{"compound": "cubic FeRhNi2", "space_group": "Fm-3m", "method": "PBE", "remark": "doubtful: a missing or small moment may come from starting with too little spin, or none", "formation energy per atom [eV atom⁻¹]": 0.29}
{"compound": "trigonal KCaCrF6", "space_group": "P321", "method": "PBE+U", "formation energy per atom [eV atom⁻¹]": -3.46}
{"compound": "tetragonal Cd2HfZrO6", "space_group": "P4/mmm", "method": "PBEsol", "formation energy per atom [eV atom⁻¹]": -2.25}
{"compound": "rhombohedral Be3MgS3Se", "space_group": "R3m", "method": "PBEsol", "formation energy per atom [eV atom⁻¹]": -1.00}
{"compound": "rhombohedral Zn2ZrTiO6", "space_group": "R-3", "system": "R-3 order with 0% unlike pairs", "method": "MACE-MPA-0 (machine-learned potential)", "formation energy per atom [eV atom⁻¹]": -2.57}
{"compound": "W7Co", "space_group": "Cmmm", "method": "PBEsol", "formation energy per atom [eV atom⁻¹]": 0.12}
{"compound": "monoclinic HfZrNb4N6", "space_group": "C2/m", "method": "PBEsol", "formation energy per atom [eV atom⁻¹]": -1.48}
{"compound": "monoclinic Cd4SbB3O10", "space_group": "Cm", "method": "MACE-MPA-0 (machine-learned potential)", "formation energy per atom [eV atom⁻¹]": -1.83}
{"compound": "trigonal VMoN2", "space_group": "P-3m1", "method": "r2SCAN", "formation energy per atom [eV atom⁻¹]": -0.91}
{"compound": "rhombohedral Ag2I3", "space_group": "R-3c", "method": "LAK", "remark": "doubtful: it includes the strain energy of another functional's geometry", "formation energy per atom [eV atom⁻¹]": -0.39}
{"compound": "trigonal Al3B5As8", "space_group": "P3m1", "method": "PBE+D4", "remark": "doubtful: it includes the strain energy of another functional's geometry", "formation energy per atom [eV atom⁻¹]": 0.23}
{"compound": "cubic Sc3La", "space_group": "Fm-3m", "method": "PET-MAD-S 1.6 (machine-learned potential)", "formation energy per atom [eV atom⁻¹]": 0.11}
{"compound": "LaFeZn2", "space_group": "P4/mmm", "method": "PET-OMat-S (machine-learned potential)", "remark": "not the ground state", "formation energy per atom [eV atom⁻¹]": 0.03}
{"compound": "monoclinic Ge8Se3Te5", "space_group": "Cm", "method": "PET-OMAD-S (machine-learned potential)", "formation energy per atom [eV atom⁻¹]": -0.15}
{"compound": "trigonal CTi3O8", "space_group": "P3m1", "method": "PBE", "formation energy per atom [eV atom⁻¹]": -2.45}
{"compound": "trigonal NbReS2Se2", "space_group": "P3m1", "method": "PBE+D3(BJ)", "formation energy per atom [eV atom⁻¹]": -0.64}
{"compound": "orthorhombic In4PAs3", "space_group": "Pmm2", "method": "MACE-MPA-0 (machine-learned potential)", "formation energy per atom [eV atom⁻¹]": -0.24}
{"compound": "orthorhombic Sc2AlN3", "space_group": "Immm", "method": "LDA", "remark": "doubtful: it includes the strain energy of another functional's geometry", "formation energy per atom [eV atom⁻¹]": -1.95}
{"compound": "orthorhombic Ag3Ga3Sn2", "space_group": "Pmm2", "method": "PBE+SOC", "remark": "doubtful: it includes the strain energy of another functional's geometry", "formation energy per atom [eV atom⁻¹]": 0.05}
{"compound": "monoclinic Ru2CoNi", "space_group": "P2/m", "method": "WC", "formation energy per atom [eV atom⁻¹]": 0.40}
{"compound": "monoclinic TaWCN", "space_group": "Cm", "method": "rVV10", "remark": "doubtful: it includes the strain energy of another functional's geometry", "formation energy per atom [eV atom⁻¹]": -0.55}
{"compound": "Sb2SeTe2", "space_group": "R3m", "method": "PET-OMAD-S+D3(BJ) (machine-learned potential)", "formation energy per atom [eV atom⁻¹]": -0.15}
{"compound": "orthorhombic LaNbO4", "space_group": "Cmmm", "method": "PBE", "formation energy per atom [eV atom⁻¹]": -2.94}
{"compound": "trigonal PbSi5C3Ge3", "space_group": "P3m1", "method": "PET-OMat-S (machine-learned potential)", "formation energy per atom [eV atom⁻¹]": 0.46}
{"compound": "rhombohedral CsCd4P3", "space_group": "R-3m", "method": "r2SCAN", "formation energy per atom [eV atom⁻¹]": -0.30}
{"compound": "SiGe", "space_group": "I-4m2", "method": "PBE", "formation energy per atom [eV atom⁻¹]": 0.32}
{"compound": "TiTaPt2Si4", "space_group": "P2/m", "method": "PET-OMat-S (machine-learned potential)", "formation energy per atom [eV atom⁻¹]": -0.53}
{"compound": "rhombohedral Al4GaN5", "space_group": "R3m", "method": "PET-MAD-S 1.6 (machine-learned potential)", "formation energy per atom [eV atom⁻¹]": -1.44}
{"compound": "hexagonal RbMnZn3F9", "space_group": "P-6c2", "method": "PBE+U", "formation energy per atom [eV atom⁻¹]": -2.72}
{"compound": "tetragonal In3PSb2", "space_group": "I-4m2", "method": "WC", "formation energy per atom [eV atom⁻¹]": -0.09}
{"compound": "cubic RuGe", "space_group": "Pm-3m", "method": "LDA", "formation energy per atom [eV atom⁻¹]": -0.29}
{"compound": "cubic Li2CuSb", "space_group": "Fm-3m", "method": "PBEsol", "formation energy per atom [eV atom⁻¹]": -0.28}